Simulation summary

Crystal	Symmetry	System	Theory	Result
Zr3Cu4Si4	C2/m, No. 12	tungsten atom occupying a zirconium lattice site (12-fold site), 1 out of 9	LDA	electronic DOS in a window of about ±0.4 eV centered on the Fermi energy 0.435 states/eV per atom
ScAl3Ir2CoNi	Cm, No. 8	-	PBEsol	electronic DOS in a window of about ±0.4 eV centered on the Fermi energy 0.412 states/eV per atom; E_mix (ref. Sc4Ir2CoNi and Al4Ir2CoNi, both R-3m) 1.306 meV atom⁻¹
(010) Hf2N2O surface	P21/m, No. 11	3.4 Å thin film	HSE06	surface energy 1.36 J/m^2
Sc6Zr2Ag	-	(10-10) slab, slab thickness of about 15 Å, surface indexed in the ordered cell	PBEsol	electronic DOS in a window of about ±0.2 eV centered on the Fermi energy 1.460 states/eV per atom